{"compound": "orthorhombic TiNbMo2", "space_group": "Imm2, no. 44", "system": "(010) face, 4.5 Å thick film", "method": "MACE-MPA-0 (machine-learned potential)", "E_surf [J m-2]": 2.18}